Calculated properties

monoclinic HfO$_{2}$ in P2$_{1}$/c, $\mathrm{Ta_{Hf}}$, most stable configuration of each charge state by HSE06 (remark: not checked against measurements) → V$_{rel}$ (q = -1, E$_{F}$ = VBM) 1.3 Å³, charge-state -1 relaxation volume, Fermi level pinned to the conduction band edge 1.2 Å³
3C-SiC in F-43m, Be on Si's site, in its lowest form at each charge by DD-r2SCAN (remark: not checked against measurements) → V$_{rel}$ (q = -2, E$_{F}$ = VBM) -0.1 Å³, charge-state -2 relaxation volume, Fermi level pinned to the conduction band edge 0.5 Å³, gradient of formation energy against tensile biaxial strain, (001) plane, charge -2, p-type limit (E$_{F}$ at VBM) 3 meV/%, dE_f/dε (uniaxial stress ∥ [110], tensile ε > 0, q = -2, E$_{F}$ = E$_{VBM}$) 2 meV/%